Simulation summary

| crystal | case | functional | remark | molecular ΔE_ads (negative for binding) [eV] |
|---|---|---|---|---|
| pristine W(110) | MoCl5 adsorbed on a full inhibitor layer of butanal (bound by butanal → C4H7O* + ½ H2; 4.0 per nm²), less one molecule per cell,, slab cell with a surface area of 1.48 nm² | optB88-vdW//r2SCAN+rVV10 | not checked against measurements; the inhibitors move aside, over an unknown barrier | -3.97 |
| bare Ru(0001) | tricarbonyl(trimethylenemethane)ruthenium adsorbed on a full inhibitor layer of 1,2-ethanedithiol (bound by ethanedithiol → C2H5S2* + ½ H2; 3.2 per nm²), less one molecule per cell,, 1.57 nm² cell | rev-vdW-DF2//r2SCAN+rVV10 | not checked against measurements; the inhibitors move aside, over an unknown barrier | -2.53 |
| pristine Cu(111) | RuO4 adsorbed on a full inhibitor layer of thiophene (bound by thiophene → C4H3S* + ½ H2; 4.7 per nm²), less one molecule per cell,, slab cell with a surface area of 1.48 nm² | rev-vdW-DF2//r2SCAN+rVV10 | not checked against measurements | -2.60 |
| amorphous HfO2 with 6.7 F per nm² | tetrakis(ethylmethylamido)hafnium adsorbed, 1.19 nm² cell | ωB97M-V//r2SCAN+rVV10 | not checked against measurements; crowded by its periodic images; one patch of a glass that a learned potential made; the slab has a lower form | -3.03 |
| amorphous SiO2 with 4.1 OH/nm² | dicarbonyl(methylcyclopentadienyl)(nitrosyl)molybdenum adsorbed on a full inhibitor layer of bis(dimethylamino)dimethylsilane (bound by SiMe2(NMe2)2 + H* → SiC4H12N* + C2H7N; 2.1 per nm²), less one molecule per cell,, slab cell with a surface area of 1.45 nm² | rev-vdW-DF2//r2SCAN+rVV10 | not checked against measurements; one patch of a glass that a learned potential made; the reference layer relaxed to a lower form; the slab has a lower form | -0.66 |
| OH-terminated disordered RuO2 layer on Ru(0001) at 3.8 OH/nm², modelling native ruthenium oxide | tetrakis(dimethylamido)hafnium adsorbed on a full inhibitor layer of acetylacetone (enol) (bound by Hacac + OH* → C5H7O2* + H2O; 2.5 per nm²), slab cell with a surface area of 1.57 nm² | r2SCAN+rVV10 | not checked against measurements; its electronic state is in doubt; one patch of a glass that a learned potential made | -1.53 |
| Ge(100)-(2×1):H with one H per dimer atom | AsH3 adsorbed, slab cell with a surface area of 1.28 nm² | ωB97M-V//r2SCAN+rVV10 | not checked against measurements | -0.31 |
| OH-terminated wurtzite ZnO(0001) with a bridging hydroxyl density of 5.6 nm⁻² | HfCl4 adsorbed on a full inhibitor layer of (dimethylamino)trimethylsilane (bound by SiMe3(NMe2) + H* → SiC3H9* + C2H7N; 2.8 per nm²), slab cell with a surface area of 1.44 nm² | ωB97M-V//r2SCAN+rVV10 | not checked against measurements; it binds more strongly between the inhibitors; the polar slab has an unscreened field | -0.38 |
| bare TiN(100) | MoCl5 adsorbed on a full inhibitor layer of diethyl disulfide (bound by Et2S2 → 2 C2H5S*; 2.8 per nm²), less one molecule per cell,, 1.78 nm² cell | optB88-vdW//r2SCAN+rVV10 | not checked against measurements; the adsorbed precursor is ionized, so this holds only at about one per cell | -1.77 |
| bare Mo(110) | dicarbonyl(methylcyclopentadienyl)(nitrosyl)molybdenum adsorbed on a full inhibitor layer of aniline (bound by aniline → C6H6N* + ½ H2; 2.6 per nm²), less one molecule per cell,, 1.54 nm² cell | rev-vdW-DF2//r2SCAN+rVV10 | not checked against measurements; the adsorbed molecule has taken so much charge that it has all but reacted | -5.66 |
| β-Si3N4(0001) with 6.0 OH and 6.0 NH per nm² | (benzene)(1,3-cyclohexadiene)ruthenium adsorbed, 1.50 nm² cell | r2SCAN+rVV10 | not checked against measurements; the slab has a lower form | -0.77 |
| bare TaN(100), cubic phase, distorted | acetic acid adsorbed, slab cell with a surface area of 1.54 nm² | RPBE//r2SCAN+rVV10 | not checked against measurements; a structure isn't fully relaxed; its electronic state is in doubt; the ideal slab's distortion is peculiar to this cell | -0.42 |
| clean (001) surface of C54-TiSi2 | H2O adsorbed on a full inhibitor layer of butanal (bound by butanal → C4H7O* + H*; 3.8 per nm²), slab cell with a surface area of 1.57 nm² | r2SCAN+rVV10 | this method missed its lab check on layers' densities and losses; the slab has a lower form | -0.51 |
| amorphous WO3 with 4.1 OH/nm² (native-oxide model for W) after O-H* + MoOF4 → O-MoOF3* + HF | H2 adsorbed, slab cell with a surface area of 1.46 nm² | rev-vdW-DF2//r2SCAN+rVV10 | not checked against measurements; one patch of a glass that a learned potential made; the precursor's own reaction is doubtful | -0.17 |
| amorphous Al2O3 with 7.2 OH/nm² | MoO2Cl2 adsorbed on a full inhibitor layer of pinacolborane (bound by HBpin + H* → BC6H12O2* + H2; 2.7 per nm²), slab cell with a surface area of 1.11 nm² | rev-vdW-DF2//r2SCAN+rVV10 | not checked against measurements; one patch of a glass that a learned potential made; the slab has a lower form | -0.50 |